Q: What does r2SCAN meta-GGA give for orthorhombic Ni2Tm4C5 (space group Pmm2, no. 25) (remark: 4f moments left out)?
A: The magnetization M is 0.00 μ_B/atom.

Q: What does AFQMC on cohesion (against r2SCAN+rVV10) give for Sn4TeSe3 (space group Pm)?
A: The ΔE_coh (AFQMC − DFT) is -0.05 eV per atom.